Computed values

(1-ethyl-1,4-cyclohexadiene)(ethylbenzene)ruthenium adsorbed on a full inhibitor layer of bis(dimethylamino)dimethylsilane (bound by SiMe2(NMe2)2 + H* → SiC4H12N* + C2H7N; 2.1 per nm²) on amorphous SiO₂ film surface with an areal OH density of 4.1/nm² (1.45 nm² slab cell, gas phase at 10 Pa) was studied in transition-state theory on optB88-vdW//r²SCAN+rVV10 (remark: not checked against measurements; one patch of a glass that a learned potential made; the slab has a lower form; with estimated vibrations), where its log10 θ_mol,eq (fractional, non-reactive) at 250 °C equals -4.4.